According to detailed balance with unit sticking on r2SCAN+rVV10//rev-vdW-DF2, HN(CH3)2 on Si-terminated TaSi2(10-12) (remark: the same calculation in rev-vdW-DF2 missed its lab check on binding energies) has a log₁₀ of the desorption rate coefficient in s⁻¹ at 200 °C of 4.0, a log₁₀ of the desorption rate coefficient in s⁻¹ at 300 °C of 6.1 and a log₁₀ of the desorption rate coefficient in s⁻¹ at 400 °C of 7.6.